Computed values

Calculations on Ag_{Mg} in ordered Mg0.25Cd0.75Po (I-42m, No. 121) (1/4 substitution) with DFT-r2SCAN yield a lattice constant a of 6.744 Å, a lattice constant c of 13.33 Å, a mean distance from the doped site to its 4 nearest neighbours of 2.851 Å and a change in volume per atom of -0.419 %.
With DFT-r2SCAN, we obtain for Au3AgSn3 (R-3, No. 148) a lattice constant a of 8.108 Å, a lattice constant c of 17.41 Å, a density of 10.60 g/cm³, a mean distance to the nearest neighbour of 2.759 Å and a mean distance from Ag to its 12 nearest neighbours of 3.097 Å.
Calculations on Cd_{In} in CoNi2InSb (P-6m2, No. 187) (1/6 substitution) with DFT-PBEsol yield a lattice constant a of 4.124 Å, a lattice constant c of 5.122 Å, a mean distance from the doped site to its 8 nearest neighbours of 2.702 Å and a change in volume per atom of 0.023 %.
With DFT-r2SCAN, we obtain for PdAsO4 (I4_1md, No. 109) a lattice constant a of 6.513 Å and a lattice constant c of 5.957 Å.
With DFT-r2SCAN, we obtain for In_{Pd} in VPd3 (P6_3/mmc, No. 194) (1/18 substitution) a lattice constant a of 5.521 Å, a lattice constant c of 4.500 Å, a mean distance from the doped site to its 12 nearest neighbours of 2.801 Å and a change in volume per atom of 2.443 %.
Calculations on Zn_{Al} in Pd3Al (P4/mbm, No. 127) (1/8 substitution) with DFT-r2SCAN yield a lattice constant a of 5.353 Å, a lattice constant c of 4.071 Å, a mean distance from the doped site to its 8 nearest neighbours of 2.619 Å and a change in volume per atom of 0.057 %.
With DFT-r2SCAN, we obtain for Zr_{W} (site 2 of 3) in W3MoCrN5 (P3m1, No. 156) (1/12 substitution) a lattice constant a of 2.850 Å, a lattice constant c of 14.03 Å, a mean distance from the doped site to its 6 nearest neighbours of 2.247 Å and a change in volume per atom of 0.953 %.
With DFT-r2SCAN, we obtain for SrZnGa3 (Fmm2) a lattice constant a of 6.147 Å, a lattice constant b of 6.126 Å, a lattice constant c of 10.88 Å, a density of 5.870 g/cm³, a mean distance to the nearest neighbour of 2.705 Å and a mean distance from Ga to its nearest neighbour of 2.568 Å.